Calculations on CuNiCoTi (P4mm) with DFT-HSE06 yield an electronic DOS in a window of about ±0.2 eV centered on the Fermi energy of 0.208 states/eV per atom, a DOS spin polarization near EF of 10.47 % and a highest spin magnetic moment among all atomic sites of 1.596 Bohr magnetons.
With DFT-HSE06, we obtain for the In4ScY3(110) surface (P4/mmm) (7.7 Å thick) an electronic DOS in a window of about ±0.2 eV centered on the Fermi energy of 0.754 states/eV per atom.
Calculations on FeTaTi2 (P4/mmm) with optB86b-vdW yield an electronic DOS in a window of about ±0.2 eV centered on the Fermi energy of 0.855 states/eV per atom and a mean Fermi velocity ⟨vF⟩ of 3.295 10⁵ m/s.
Calculations on CuNiSc (Cmcm) with DFT (LDA) yield an electronic DOS in a window of about ±0.2 eV centered on the Fermi energy of 0.713 states/eV per atom.
Calculations on Mo4W3 (C2/m) with DFT-r2SCAN yield an electronic DOS in a window of about ±0.2 eV centered on the Fermi energy of 0.512 states/eV per atom.
Calculations on the (100) surface of CaAu2Al (Pnma) (7.5 Å film) with vdW-DF2 yield an electronic DOS in a window of about ±0.2 eV centered on the Fermi energy of 0.510 states/eV per atom.
With vdW-DF-C09, we obtain for the TaZr2Si2(100) surface (P4/mbm) (17.1 Å thick) an electronic DOS in a window of about ±0.2 eV centered on the Fermi energy of 0.710 states/eV per atom.
With SG4, we obtain for Bi2Sn2Ca (Cmcm) (remark: doubtful) an electronic DOS in a window of about ±0.2 eV centered on the Fermi energy of 0.403 states/eV per atom.
With DFT-PBEsol, we obtain for Mo2CoNi2Si4 (P-3m1) an electronic DOS in a window of about ±0.2 eV centered on the Fermi energy of 0.947 states/eV per atom.
With DFT-r2SCAN, we obtain for ZnAg2Sc (Cmcm) an electronic DOS in a window of about ±0.2 eV centered on the Fermi energy of 0.558 states/eV per atom.
With DFT-PBEsol, we obtain for the TaZr3N2(010) surface (Cmcm) (11.0 Å thick) an electronic DOS in a window of about ±0.2 eV centered on the Fermi energy of 0.704 states/eV per atom.
With DFT-HSE06, we obtain for Au2Cu2Sn (P4/mbm) an electronic DOS in a window of about ±0.2 eV centered on the Fermi energy of 0.202 states/eV per atom.
Calculations on a (110) slab of CdBa (approximately 9 Å thick, with Sr on the outermost Ba sites) with DFT-HSE06 yield an electronic DOS in a window of about ±0.2 eV centered on the Fermi energy of 0.622 states/eV per atom.
With DFT-HSE06, we obtain for ordered AlP0.5As0.5 (R-3m) an electronic DOS in a window of about ±0.2 eV centered on the Fermi energy of 0.240 states/eV per atom.
Calculations on IrMoTaTi (F-43m) with BEEF-vdW yield an electronic DOS in a window of about ±0.2 eV centered on the Fermi energy of 0.311 states/eV per atom and a mean Fermi velocity ⟨vF⟩ of 4.680 10⁵ m/s.
Calculations on Al4Cu2Ag (I4mm) with DFT-r2SCAN yield an electronic DOS in a window of about ±0.2 eV centered on the Fermi energy of 0.313 states/eV per atom.
Calculations on the Hf4GeC2P(11-20) surface (P-6m2) (6.6 Å thick) with DFT-HSE06 yield an electronic DOS in a window of about ±0.2 eV centered on the Fermi energy of 0.425 states/eV per atom.
With rev-vdW-DF2, we obtain for the (101) surface of Mg3PtAu2 (P4/mmm) (9.1 Å film) an electronic DOS in a window of about ±0.2 eV centered on the Fermi energy of 0.358 states/eV per atom.
Calculations on Hf3C2N (P-3m1) with vdW-DF3-opt2 yield an electronic DOS in a window of about ±0.2 eV centered on the Fermi energy of 0.160 states/eV per atom.
Calculations on a (110) slab of La5CS4 (slab thickness ca. 13 Å, Miller indices {210} in the underlying cubic lattice, Gd substitution at the outermost La positions) with DFT-PBEsol yield an electronic DOS in a window of about ±0.2 eV centered on the Fermi energy of 0.563 states/eV per atom, a DOS spin polarization near EF of -22.50 % and a highest spin magnetic moment among all atomic sites of 6.745 Bohr magnetons.
Calculations on the (101) surface of Mn4Al3 (I4/mmm) (8.4 Å film) with DFT-PBEsol yield an electronic DOS in a window of about ±0.2 eV centered on the Fermi energy of 0.693 states/eV per atom, a DOS spin polarization near EF of 8.12 % and a highest spin magnetic moment among all atomic sites of 3.068 Bohr magnetons.
Calculations on the Sn2Ga3NiY3(10-10) surface (P-62m) (18.7 Å thick) with DFT-PBEsol yield an electronic DOS in a window of about ±0.2 eV centered on the Fermi energy of 0.481 states/eV per atom.
With DFT-HSE06, we obtain for the (11-20) surface of CaY3 (P-6m2) (3.6 Å film) (remark: doubtful: the cells may differ in a second way, such as a distortion that only some of them made, so their differences needn't come from the stated change) an electronic DOS in a window of about ±0.2 eV centered on the Fermi energy of 1.602 states/eV per atom.
With DFT-HSE06, we obtain for the (110) surface of Ca5Mg4Al (P4/mmm) (8.2 Å film) an electronic DOS in a window of about ±0.2 eV centered on the Fermi energy of 0.660 states/eV per atom.